We ran r2SCAN+U on InV3O8 in P1 and found that its bulk modulus is 139 GPa.
We ran r2SCAN+U on SrNi2(PO4)2·2H2O in C2/m and found that its net magnetization is 0.00 Bohr magnetons per atom.
We ran DFT (r2SCAN) on KEuIrH6 in F-43m and found that its E_form is -0.62 eV atom⁻¹.
When MnCoAl5 in Cmcm is calculated with DFT (r2SCAN), the shear modulus is 79 GPa and the elastic modulus is 193 GPa.
We ran DFT (r2SCAN) on Y4AsSe3 in I4/mmm and found that its shear modulus is 45 GPa and its elastic modulus is 115 GPa.
We ran PBEsol, with HSE06's band energies on ordered Cd0.5Zn0.5Te in I-42d (carriers: electrons) and found that its best-axis electron mobility from a full-matrix-element calculation is 1400 cm² V⁻¹ s⁻¹, its electron mobility perpendicular to the c axis in a tetragonal, trigonal or hexagonal crystal is 1400 cm² V⁻¹ s⁻¹, its c-axis electron mobility (tetragonal, trigonal or hexagonal) is 1400 cm² V⁻¹ s⁻¹, its electron mobility weighted by the density-of-states effective mass to the power 3/2 is 47 cm² V⁻¹ s⁻¹, its electron transport relaxation time τ_e is 88 fs and its abs(S) at n_e = 10¹⁸ cm⁻³ (same model) is 200 μV K⁻¹.
We ran DFT (r2SCAN) on the Ni2CuB(112) surface in C2/m (nonmagnetic calculation) and found that its surface energy is 1.97 J/m^2.
We ran r2SCAN+rVV10 on BeInGaSe4 in I-4 and found that its cell volume per atom is 23.6 A^3/atom.